Formula, Space group, Theory, Result
Sn2In6Ba, No. 123, r²SCAN, EFG Vzz (Ba) 5.63 ×10²¹ V/m²; electric field gradient asymmetry η at the barium nucleus 0.00; Ba quadrupolar coupling constant CQ (absolute value) 32.1 MHz; max. NQR freq. (Ba) 16.1 MHz; EFG Vzz (Sn) 11.7 ×10²¹ V/m²; electric field gradient asymmetry η at the tin nucleus 0.00
PdY3Te2, No. 12, r²SCAN+rVV10, mean Bader charge on yttrium atoms 1.70 e; mean Bader charge on palladium atoms -2.19 e; mean Bader charge on tellurium atoms -1.45 e
Li6NBr3, No. 73, r²SCAN, "K/μ 1.84; longitudinal sound velocity vL 4.08 km s⁻¹; transverse sound velocity 2.29 km s⁻¹; mean acoustic wave velocity 2.55 km s⁻¹; TD 287 K; κL,min 0.69 W/(m K)"
GdRb2F5, No. 62, r²SCAN, calculated Eg (direct) 6.74 eV
AlPd6Sc2, No. 166, r²SCAN, perceptual lightness L* 80; a* -1; CIELAB b* 0.00; metric chroma C*ab 1
ThLa4P5, No. 87, r²SCAN+rVV10, mean Bader charge on lanthanum atoms 1.68 e; mean Bader charge on thorium atoms 2.04 e; mean Bader charge on phosphorus atoms -1.75 e
RbZn2MnCl8, P-1, r²SCAN+U+rVV10, magnetization 0.16 T
AgPd6Ca5, No. 71, r²SCAN, Ca 3d partial density of states at the Fermi level per eV per Ca atom 0.27; Pd 4d partial density of states at the Fermi level per eV per Pd atom 0.18; Ag 4d partial density of states at the Fermi level per eV per Ag atom 0.050
Zn2Ag5Ca2, No. 123, r²SCAN, Ag 4d orbital occupancy per atom 9.9; Ag 4d-band center vs. EF (occupied states) -5.09 eV; Zn 3d orbital occupancy per atom 10; Zn 3d-band center vs. EF (occupied states) -7.56 eV
CoNdSi3, No. 107, r²SCAN, ΔEf -0.61 eV per atom
Ni2La2GeP, No. 187, r²SCAN, real part of the dielectric function at 633 nm 3.1; imaginary part of the dielectric function at 633 nm 14
SrGeTe3, No. 14, r²SCAN + spin-orbit coupling, magnitude of the valence-band spin splitting 0.00 meV; valence-band spin-splitting coefficient α 0.00 eV Å; spin-orbit-induced spin splitting in the conduction band 0.00 meV; conduction-band spin-splitting constant α 0.00 eV Å